initially bare TiN(100), then modified (added Cl: 8.4 per nm²), recoil ejection of TiCl from the surface, kick along the outward normal to the group TiCl as a whole, which has 5 Ti-N bonds to the surface and whose Ti lies 2.21 Å below the highest atom, 0.71 nm² cell at 0 K, one trajectory after a recoil of 10.87 eV by r2SCAN molecular dynamics => rise of the TiCl (at 89.16 fs) 3.57 Å, rise of the TiCl (at 105.13 fs) 4.08 Å, rise of the TiCl (at 121.13 fs) 4.53 Å, rise of the TiCl (at 140.78 fs) 5.00 Å, rise of the TiCl (at 166.04 fs) 5.51 Å, rise of the TiCl (at 194.11 fs) 6.01 Å
hexagonal GaN (P6_3mc, no. 186), N-site F at a full basal ⟨a⟩ screw dislocation, Burgers vector 1/3⟨11-20⟩, line along ⟨11-20⟩, core structure: shuffle set, in the middle of a six-membered ring, one defect per 12.7 Å of line by r2SCAN => distance from F to its nearest atom (in the bulk, charge +2) 2.19 Å, Löwdin charge of F (in the bulk, charge +2) -0.41 e
sphalerite ZnTe, interstitial As (As_i) by HSE06 (remark: a lower state may be missing; a further charge may be stable; this method missed its lab check) => highest stable charge 1 e, lowest stable charge -1 e
a-InGaO (In:Ga = 1:2), Ga atom (bonded to 5 O at 1.87 to 2.14 Å), no defects, quench #7 by r2SCAN (remark: such values missed their lab check; a learned potential made the glass) => quadrupole coupling C_Q of ⁷¹Ga 16.9 MHz, field-gradient asymmetry η 0.84
Ta diffusion along the Σ5 twist grain boundary on the (001) plane of fcc Rh by PBEsol (remark: the same calculation in r2SCAN missed its lab check) => segregation energy from its most stable site in bulk Rh (negative if bound) -0.19 eV
amorphous Ga-Zn oxide (Ga:Zn = 1:2), O atom (bonded to 1 Ga and 3 Zn; 2.99 Å from the defect) at an O vacancy holding two H (charge 0; as two H on metals; the missing O was bonded to 1 Ga and 3 Zn; nearest metals Ga at 1.7 Å, Zn at 2.2 Å, Zn at 2.4 Å, Zn at 2.5 Å and Zn at 3.3 Å) by r2SCAN (remark: such values missed their lab check; a learned potential made the glass; includes a lasting rearrangement of the glass) => quadrupole coupling C_Q of ¹⁷O -3.66 MHz, field-gradient asymmetry η 0.45
clean ZrN(100), ordered monolayer of the amine C18H39N (R-NH2 → RNH2*, R = octadecyl), 3.18 molecules/nm², 1 per cell by r2SCAN+rVV10 on rev-vdW-DF2 geometries (remark: not checked against measurements) => reaction energy per molecule (from the uncoated surface and the gas, negative if favourable) -2.57 eV, work function of the uncoated surface 2.28 eV
4H-SiC, pair made of a substitutional vanadium impurity at the Si site and interstitial H, 4H polytype, charge -1, nearly C3v symmetry, local vibrational mode: the 3rd highest of 3 by r2SCAN => harmonic wavenumber 1216 cm-1
bare Ir(111) slab, surface Ir atom (bonded to H and 9 Ir; level with the adsorbate-free surface's top heavy atom; one of 2 alike) beside the adsorbed product of the step NMe2* → MeN=CH2* + H* (earlier: NMe2 is adsorbed alone), adsorption density 0.98 nm⁻² by PBEsol ΔSCF on r2SCAN+rVV10 geometries (remark: its lab check passed, but had no case like this; the product may have lower forms) => core-level Ir 4f7/2 binding energy (from the Fermi level, calibrated to one measured line) 60.30 eV, core-level Ir 4f7/2 binding-energy shift (relative to the substrate's own line) -0.50 eV
reaction Al(N(CH3)2)3* → Al(N(CH3)2)2* + N(CH3)2* on Al-terminated θ-CuAl2(001) precovered with 3.8 N(CH3)2 per nm², simulation cell of 1.83 nm² in the surface plane by optB88-vdW//rev-vdW-DF2 (remark: the same calculation in rev-vdW-DF2 missed its lab check on clean surfaces' barriers; the surface itself rearranges; the layer rearranges into a higher form than its reference, and a lower one may exist) => activation barrier from the adsorbed reactant 0.96 eV, energy of the transition state relative to the gas-phase reactant -0.20 eV, energy of the transition state less that on the clean surface, both relative to the gas 1.76 eV
the sublimation 1/2 Yb2(dme)2(C3HF6O)6(s) → YbC13F18H13O5(g) (C3HF6O has SMILES [O-]C(C(F)(F)F)C(F)(F)F), molecular crystal, space group P21/c, 2 formula units per primitive cell, an ordered model of a disordered crystal by PBE0-D4//rev-vdW-DF2 (remark: the same calculation in rev-vdW-DF2 missed its lab check on differences between like compounds) => static sublimation energy (no vibrations) 161.8 kJ/mol, sublimation enthalpy at 298 K (estimated as the static energy minus 2RT) 156.9 kJ/mol
MFM capacitor at 0 V (ferroelectric: tetragonal P4mm BaTiO3 (001), both electrodes: Pt (001)), 17 cation planes thick, ending in BaO, fcc Pt strained to fit the film, abrupt single-domain model, with Ca in place of all the outermost cations at its top interface, polarized away from the top interface, reached by spontaneous reversal from the opposite polarity by LDA on r2SCAN+rVV10 geometries (remark: the same calculation in HSE06 missed its lab check) => electron barrier (interface that the polarization points away from) 0.73 eV, electron barrier (interface that the polarization points toward) 0.87 eV, hole barrier (interface that the polarization points away from) 1.06 eV, hole barrier (interface that the polarization points toward) 0.92 eV